Calculated properties

r²SCAN+rVV10 gives a neutral O interstitial in NbPtB [Cmcm] (30-atom cell) a DOS within ~0.4 eV of E_F of 0.354 states/eV per atom.